titanium niobium nitride (TiNbN2) (space group P4/mmm, tetragonal) by revPBE → density of states within about 0.4 eV of the Fermi level 0.462 states/eV per atom
Si4Ge3C (space group P-43m, cubic) by PBE → density of states within about 0.4 eV of the Fermi level 0.095 states/eV per atom
Mg3Cu2Ag3 (space group C222) by PBEsol → density of states within about 0.4 eV of the Fermi level 0.281 states/eV per atom, energy of mixing from Mg3Cu5 and Mg3Ag5 in the C222 structure 23.26 meV/atom
C15 TaCo2 (space group Fd-3m, cubic), Pd replacing Co, substitution level 1/16 by LDA → density of states within about 0.4 eV of the Fermi level 1.462 states/eV per atom, spin polarisation near the Fermi level -4.02 %, net spin moment of the cell 1.929 μB, largest spin moment on one atom 0.143 μB
InGa2Bi3 (space group P3m1), Sn substituting for Ga (site 1 of 2), 12.5% Sn by PBE → density of states within about 0.4 eV of the Fermi level 0.185 states/eV per atom
lithium silicide (Li15Si4) (space group I-43d, cubic), neutral Li vacancy (13-fold site), 38-atom simulation cell by rSCAN (remark: doubtful) → density of states within about 0.4 eV of the Fermi level 0.284 states/eV per atom
tantalum niobium vanadium nitride (TaNbVN3) (space group P3m1, trigonal), neutral N vacancy (next to 3 Nb and 3 V), 24-atom simulation cell by PBE → density of states within about 0.4 eV of the Fermi level 0.367 states/eV per atom, spin polarisation near the Fermi level 12.35 %, net spin moment of the cell 0.925 μB, largest spin moment on one atom 0.282 μB
hexagonal ReB2, Ga replacing B, substitution level 1/16 by LAK → density of states within about 0.4 eV of the Fermi level 0.203 states/eV per atom
tetragonal YBa2Cu3O6 by PBEsol → density of states within about 0.4 eV of the Fermi level 0.240 states/eV per atom
intermetallic Ta2AgAl5 (space group P4/mmm, tetragonal), Cu replacing Ag, substitution level 1/4 by revPBE → density of states within about 0.4 eV of the Fermi level 0.513 states/eV per atom
WTi3Si2Ge2 (space group Pm), Sb substituting for Si (next to 6 Si, 5 Ti and 1 W), 1 in 8 by r²SCAN → density of states within about 0.4 eV of the Fermi level 0.528 states/eV per atom
TiGaAl (space group I41md), neutral Al vacancy (next to 2 Al, 4 Ga and 6 Ti), 24-atom cell by optB88-vdW (remark: doubtful: the average over energy may be far from the value at the Fermi level itself, and can even change the other way) → density of states within about 0.4 eV of the Fermi level 0.486 states/eV per atom
intermetallic IrRu (space group R-3m, rhombohedral), Pt replacing Ru, substitution level 1/16 by PW91 → density of states within about 0.4 eV of the Fermi level 0.945 states/eV per atom
A15 Mo3Al by revPBE → density of states within about 0.4 eV of the Fermi level 0.446 states/eV per atom
intermetallic LiAuSn2 (space group P-3m1, trigonal), Cd replacing Li, substitution level 1/9 by r²SCAN → density of states within about 0.4 eV of the Fermi level 0.325 states/eV per atom
Ga3NPAs (space group P3m1), S substituting for P, 1 in 4 by AM05 → density of states within about 0.4 eV of the Fermi level 0.083 states/eV per atom
TiSi2TaC4 (space group P3m1, trigonal) by r²SCAN → density of states within about 0.4 eV of the Fermi level 0.216 states/eV per atom
intermetallic TaV4Mo (space group F-43m, cubic) by PBE → density of states within about 0.4 eV of the Fermi level 0.695 states/eV per atom
NbWSSe3 (space group Pm) by r²SCAN+rVV10 (remark: doubtful) → density of states within about 0.4 eV of the Fermi level 0.427 states/eV per atom
ordered Si0.5Sn0.5 (space group R3m, rhombohedral) by PBEsol → density of states within about 0.4 eV of the Fermi level 0.132 states/eV per atom
MoNiP (space group P-62m), neutral P vacancy (3-fold site), 27-atom cell by r²SCAN+SOC → density of states within about 0.4 eV of the Fermi level 0.588 states/eV per atom
barium bismuth phosphide (Ba4BiP) (space group Cmcm, orthorhombic) by rev-vdW-DF2 → density of states within about 0.4 eV of the Fermi level 0.552 states/eV per atom, highest zone-centre vibration of the computed cell 166.6 cm⁻¹
Cd3S2Se (space group P-3m1, trigonal) by r²SCAN+D3(BJ) (remark: doubtful: the average over energy may be far from the value at the Fermi level itself, and can even change the other way) → density of states within about 0.4 eV of the Fermi level 0.089 states/eV per atom
PtSSe (space group P-3m1, trigonal), vanadium replacing Pt, substitution level 1/8 by LDA → density of states within about 0.4 eV of the Fermi level 0.293 states/eV per atom, spin polarisation near the Fermi level 25.40 %, net spin moment of the cell 1.461 μB, largest spin moment on one atom 1.323 μB
Ga6AsP2Sb3 (space group P31m) by r²SCAN → density of states within about 0.4 eV of the Fermi level 0.036 states/eV per atom, energy of mixing from Ga2AsSb and Ga2PSb in the P3m1 structure -1.324 meV/atom
rock-salt TaC (space group Fm-3m, cubic), Cl replacing C, substitution level 1/16 by WC → density of states within about 0.4 eV of the Fermi level 0.304 states/eV per atom
cobalt nickel silicide (CoNi3Si8) (space group Cmmm, orthorhombic), Ru replacing Ni (site 1 of 2), substitution level 1/6 by PBE → density of states within about 0.4 eV of the Fermi level 0.220 states/eV per atom
intermetallic Li2AuCd (space group Fm-3m, cubic), Hg replacing Au, 25% Hg doping by PW91 (remark: doubtful) → density of states within about 0.4 eV of the Fermi level 0.332 states/eV per atom
delta-Pd2Al3 (space group P-3m1, trigonal) by LDA → density of states within about 0.4 eV of the Fermi level 0.242 states/eV per atom
cubic CaRuO3 by PBE → density of states within about 0.4 eV of the Fermi level 0.497 states/eV per atom, spin polarisation near the Fermi level -5.82 %, highest zone-centre vibration of the computed cell 738.4 cm⁻¹, largest spin moment on one atom 0.978 μB
intermetallic TiAl3 (space group C2/m, monoclinic), neutral Ti vacancy, 24-atom simulation cell by PBEsol → density of states within about 0.4 eV of the Fermi level 0.622 states/eV per atom
Nb3AlCN3 (space group Pmm2, orthorhombic), B replacing C, substitution level 1/4 by PBE → density of states within about 0.4 eV of the Fermi level 0.344 states/eV per atom